DFT results

Calculations on a H₂_i molecule in a-In-Ga-Zn-O at an In:Ga:Zn atomic ratio of 2:1:2 (Fermi level at the conduction band minimum, against H2 gas) with HISS (remark: a learned potential made the glass; not checked against measurements) yield a standard deviation over sites beside voids of the formation energy (charge 0, where H2 stays whole) of 0.12 eV.
Calculations on the ligand transfer F* + AlCl3 → Cl* + AlFCl2, which hands Cl to a top Hf atom (originally bonded to 5 F and 3 O) on fluorinated monoclinic HfO₂(-111) surface at a F coverage of 18.3 nm⁻² (1.31 nm² cell) with r2SCAN+rVV10 (remark: not checked against measurements; other bonds change too; the starting site has a lower form; the surface is metastable, as it has a lower form) yield a reaction energy (from the separated reactants to the separated products) of 0.22 eV.
Calculations on the reaction CH2CC* → CHCC* + H* on Co/Si-terminated CoSi(100) with rev-vdW-DF2 (remark: this method missed its lab check) yield an activation barrier from the adsorbed reactant of 0.79 eV.
Calculations on a single Au adatom on uncoated TiN(100) (unreacted with the surface) with PBEsol (remark: the same calculation in r2SCAN+rVV10 missed its lab check) yield a binding energy against the free atom (positive if bound) of 2.58 eV.
With rev-vdW-DF2//r2SCAN+rVV10, we obtain for the reaction Mg (adatom) + Ga (top layer) → Mg (top layer) + Ga (adatom) (an adatom's exchange into the top layer) on clean GaP(110) (1.25 nm² cell) (remark: not checked against measurements) an activation barrier of 1.07 eV and a reverse barrier (from an intermediate) of 1.09 eV.
With r2SCAN+rVV10, we obtain for Si in an interstitial position in trigonal Te [P3₁21] a distance from the Si atom to its nearest neighbour, Te (charge +2) of 2.53 Å, a distance from the Si atom to its nearest neighbour, Te (charge +1) of 2.45 Å and a distance from the Si atom to its nearest neighbour, Te (charge 0) of 2.48 Å.
With rev-vdW-DF2, we obtain for atomic N adsorbed on Si-terminated tetragonal MoSi2(112) precovered with 16.9 Si per nm² (1.24 nm² cell) (remark: this method missed its lab check on clean surfaces; the surface itself rearranges; the layer rearranges into a lower form than its reference; the layer has a lower arrangement that the search missed) a formation energy (against NH3(g) and H2(g)) of 0.09 eV and a change in adsorption energy from the clean surface (positive if weaker) of 0.20 eV.
With DD-RSH-CAM, we obtain for a substitutional Mo dopant in cubic C [Fd-3m] (remark: less sure for a partly filled d or f shell; a charge may not be stable) a transition level above valence band (+2/+1) of 0.27 eV and a transition level below conduction band (+2/+1) of 5.28 eV.
Calculations on the P21/c monoclinic phase of ZrO₂ with Mg dopants at 3.12% of cation sites and charge-neutralizing O vacancies at 1.56% of sites (clamped to the polar phase's (111) plane at -1% biaxial strain, in its own lowest orientation, one quasi-random Zr31MgO63 cell) with r2SCAN (remark: not checked against measurements; the monoclinic phase is strongly distorted) yield a shortest edge of the pseudocubic cell of 5.096 Å, a middle edge of the pseudocubic cell of 5.184 Å and a longest edge of the pseudocubic cell of 5.381 Å.
Calculations on P42/nmc-phase HfO₂ whose cation sites are 3.12% Cd and whose O sites are 1.56% vacant, the vacancies compensating the dopant (stress-free, one quasi-random Hf31CdO63 cell) with HSE06 on r2SCAN+rVV10 geometries (remark: not checked against measurements) yield a highest filled level relative to the polar Pca21 phase's (aligned at the anions) of -0.05 eV and a lowest empty level relative to the polar Pca21 phase's (aligned at the anions) of 0.52 eV.
With r2SCAN, we obtain for Cl_Sc at the Al₃Sc(111)//Ru(0001) CSL interface (one solute atom per 0.87 nm², matched at 3:13 surface cells, rotated by 16.1°, Ru strained by 2.7% and 2.7%) (remark: this method missed its lab check; an idealized interface, with no sites tried inside the Ru; the conductor would break within itself first) a Rice-Wang change in the work of separation per solute atom (negative if embrittling) (solute on the Ru fracture surface) of -2.05 eV and a change in the work of separation per area (solute on the Ru fracture surface) of -0.38 J/m².
With RPBE//rev-vdW-DF2, we obtain for the reaction Ru(acac)3(g) + 57/2 O3(g) → Ru(s) + 9 CO2(g) + 6 CO(g) + 57/2 O2(g) + 21/2 H2O(g) (acac: acetylacetonate) (remark: this method missed its lab check, putting depositions too far uphill) an electronic reaction energy of -94.95 eV, a reaction free energy with each gas at 1 bar (200 °C) of -112.41 eV, a reaction free energy with each gas at 1 bar (300 °C) of -116.03 eV and a reaction free energy with each gas at 1 bar (400 °C) of -119.57 eV.
With DD-PBE0, we obtain for the V_O-2H complex in a-InGaO with In:Ga = 1:2 (mean over sites) (remark: a learned potential made the glass; not checked against measurements) a transition level below conduction band (+2/0) of 0.06 eV and a transition level below conduction band (+2/0, after any downhill hop at each charge) of 0.11 eV.
Calculations on substitutional sodium on an titanium site in a-Ti₄₂C₁₇N₄₁ (mean over sites) with RPBE on r2SCAN geometries (remark: not checked against measurements; a learned potential made the glass; only 2 sites gave a value; sites were chosen for an easy hop of the host's atom) yield a binding energy to a neighbouring Ti vacancy (positive if they attract) of 0.63 eV.
With ωB97M-V//r2SCAN+rVV10, we obtain for dichlorobis(cyclopentadienyl)hafnium adsorbed on a full inhibitor layer of acetic acid (bound by AcOH + OH* → C2H3O2* + H2O; 3.4 per nm²) on amorphous SiO₂ with 4.1 OH/nm² (1.45 nm² cell) (remark: not checked against measurements; one patch of a glass that a learned potential made; the slab has a lower form) a molecular adsorption energy (negative if bound) of -1.05 eV.
Calculations on HF-induced Ge-Ge bond breaking in GeH₂(OH)-GeH₃ (a germanium cluster model) in water (3 further explicit waters, etchant at 1 mol/L, associative path) with ωB97M-V/C-PCM//B3LYP-D4 (remark: this method missed its lab check; in ωB97M-V/SMD it lies below a neighboring minimum, so is no barrier from that side) yield a Gibbs energy of the third transition state relative to the separated reactants (2 H transfers, 25 °C) of 152.8 kJ/mol.
With rev-vdW-DF2//r2SCAN+rVV10, we obtain for the reaction RuO4 → RuO4* (in which the surface's Si-N bond parts) at a full inhibitor layer of butylamine (bound by BuNH2 → C4H11N*; 1.7 per nm²), less one molecule per cell, on a-Si₃N₄ surface bearing 4.3 NH₂ groups and 4.3 NH groups per nm² (1.16 nm² cell) (remark: not checked against measurements; a lower path may exist; from a constrained structure, not a true saddle; its edge-sharing tetrahedra may be unusually reactive; one patch of a glass that a learned potential made; the adsorbed precursor is ionized, so this holds only at about one per cell; the slab has a lower form) an activation barrier (from the adsorbed state) of 2.49 eV.
With rev-vdW-DF2//r2SCAN+rVV10, we obtain for dimethylbis(methylcyclopentadienyl)hafnium adsorbed on bare platinum(111) (1.07 nm² cell) (remark: this method missed its lab check on desorption; a lower, reacted state exists; its electronic state is in doubt) a molecular adsorption energy (negative if bound) of -1.78 eV.
With r2SCAN+rVV10//rev-vdW-DF2, we obtain for an adlayer of dmap on Cu(111) (0.9 nm² cell, dmap: 1-dimethylamino-2-propoxide) (remark: not checked against measurements) a mean formation energy per adsorbate (1.1 per nm², against CH4(g), H2O(g), NH3(g) and H2(g)) of 3.73 eV, a mean formation energy per adsorbate (2.2 per nm², against CH4(g), H2O(g), NH3(g) and H2(g)) of 4.07 eV, a mean formation energy per adsorbate (3.3 per nm², against CH4(g), H2O(g), NH3(g) and H2(g)) of 4.32 eV and a mean formation energy per adsorbate (4.4 per nm², against CH4(g), H2O(g), NH3(g) and H2(g)) of 4.60 eV.
With a collision-limit estimate on ωB97M(2)//PBE0-D3(BJ), we obtain for the gas-phase reaction La(OEt)3 → La(OEt)2 + OEt (remark: not checked against measurements) a log10 of an upper bound on the high-pressure rate constant in s⁻¹ (200 °C) of -29.9, a log10 of an upper bound on the high-pressure rate constant in s⁻¹ (300 °C) of -21.4 and a log10 of an upper bound on the high-pressure rate constant in s⁻¹ (400 °C) of -15.3.
Calculations on Fe-doped antipolar orthorhombic Pbca Hf₀.₅Zr₀.₅O₂ with 18.8% Fe on the cation sites and 4.69% charge-compensating O vacancies on the O sites (stress-free, one quasi-random Hf13Zr13Fe6O61 cell) with HSE06 on r2SCAN+rVV10 geometries (remark: not checked against measurements) yield an energy relative to the polar Pca21 phase of -8.7 meV per formula unit.
With PBE0-D3(BJ)/SMD//B3LYP-D4, we obtain for the aqueous cleavage of the Si-F bond of Si(SiH3)3-F (a cluster model of silicon after a halogen's etch) by water (helped by F⁻) (3 further explicit waters, etchant at 1 mol/L, associative path) (remark: this method missed its lab check) a Gibbs energy barrier at 25 °C (largest rise from the reactants or any minimum reached first, even off the path) of 53.6 kJ/mol and a log10 of the Eyring rate per bond in s⁻¹ (25 °C, 1 mol/L of etchant) of 3.4.
With HSE06 on r2SCAN geometries, we obtain for an In atom (bonded to 5 O; 3.66 Å from the defect) at an O vacancy holding one H (charge +1; as H on metal; the missing O was bonded to 1 In, 2 Ga and 1 Zn; nearest metals Ga at 1.8 Å, Zn at 2.1 Å, In at 2.3 Å, Ga at 2.3 Å and Ga at 3.4 Å) in amorphous InGaZnO4 (remark: such values missed their lab check, which had only other elements; a learned potential made the glass) a quadrupole coupling C_Q of ¹¹⁵In of -162 MHz.
Calculations on the conversion of singlet octahedral [AlF₂(OH)(H₂O)₃] to singlet trigonal bipyramidal [AlF₂(OH)(H₂O)₂] in aqueous solution (balanced by liquid water) with ωB97M-V/SMD//B3LYP-D4 with no outer waters (remark: not checked against measurements) yield a standard Gibbs energy change at 25 °C of -9.5 kJ/mol.
Calculations on F on O's site in amorphous Ga-Zn oxide (Ga:Zn = 5:1) (at an O site originally bonded to Ga at 1.85 Å, Ga at 1.85 Å, Ga at 1.89 Å, Fermi level at the conduction band minimum, against ½F2 and ½O2) with HSE06 (relaxed in HSE06) (remark: a learned potential made the glass; not checked against measurements; one site in one model; the ion has left its site, so it's more like an interstitial near a neutral vacancy) yield a formation energy (charge -1) of 0.25 eV.
Calculations on an O atom (bonded to 2 In, 1 Ga and 1 Zn; 2.80 Å from the defect) at an O vacancy holding one H (charge -1; as H on metal; the missing O was bonded to 1 In and 2 Ga; nearest metals Ga at 1.8 Å, Ga at 1.8 Å, In at 2.1 Å, Ga at 3.6 Å and Ga at 3.6 Å) in amorphous In-Ga-Zn oxide (In:Ga:Zn = 2:3:1) with r2SCAN (remark: not checked against measurements; a learned potential made the glass; it may ionize in a larger cell; metals trap two of the electrons, and in HSE06 such forms are almost never as stable as charge +1; without the cell's charged background, about 0.2 eV higher per unit of positive charge; with the core hole its sign may differ) yield an initial-state O 1s binding-energy shift (relative to its element's mean in the defect-free film) of -0.17 eV and an initial-state O 1s binding-energy shift (relative to the same atom without the defect) of -0.12 eV.
Calculations on the gas-phase ion-pair formation e⁻ + iPr-fmd → CH3CHNCHNCH(CH3)2⁺ + CH3⁻ + e⁻ (parent molecule: the neutral radical of the N,N'-diisopropylformamidinato ligand) with ωB97M-V//ωB97X-D3(BJ) (remark: not checked against measurements) yield a thermochemical threshold energy at 0 K of 9.45 eV.
With a collision-limit estimate on ωB97M-V//PBE0-D3(BJ), we obtain for the gas-phase reaction SiMe3I → SiMe2I + Me (remark: not checked against measurements) a log10 of an upper bound on the high-pressure rate constant in s⁻¹ (200 °C) of -23.8, a log10 of an upper bound on the high-pressure rate constant in s⁻¹ (300 °C) of -16.4 and a log10 of an upper bound on the high-pressure rate constant in s⁻¹ (400 °C) of -11.1.
Calculations on a Si-for-F substitution in cubic CaF₂ with G₀W₀@r2SCAN + r2SCAN relaxation energies (remark: a charge may not be stable; the host's gap may be too narrow; not converged with the cell's size; not checked against measurements) yield a transition level above valence band (+1/0) of 8.32 eV.
With DD-RSH-CAM, we obtain for a Ni-for-Si substitution in zinc-blende Ge₀.₅Si₀.₅ [F-43m] a distance from the Ni atom to its nearest neighbour, Ge (charge 0) of 2.39 Å, a displacement of the Ni atom from the lattice site (charge 0) of 0.19 Å, a distance from the Ni atom to its nearest neighbour, Ge (charge -1) of 2.37 Å, a displacement of the Ni atom from the lattice site (charge -1) of 0.14 Å, a distance from the Ni atom to its nearest neighbour, Ge (charge -2) of 2.38 Å and a displacement of the Ni atom from the lattice site (charge -2) of 0.11 Å.
With r2SCAN, we obtain for Pt in an interstitial position in 4H-SiC [P6₃mc] (in the lowest form on its migration path) (remark: not checked against measurements) a lowest principal value of the elastic dipole (positive if it expands the crystal) (charge 0) of 20.5 eV, a middle principal value of the elastic dipole (positive if it expands the crystal) (charge 0) of 29.6 eV and a highest principal value of the elastic dipole (positive if it expands the crystal) (charge 0) of 44.8 eV.
Calculations on the COOH* → CO* + OH* step on Si-terminated RhSi(011), MnP prototype, with b < a < c with rev-vdW-DF2 (remark: not checked against measurements) yield a reaction energy (each species adsorbed separately) of -0.87 eV.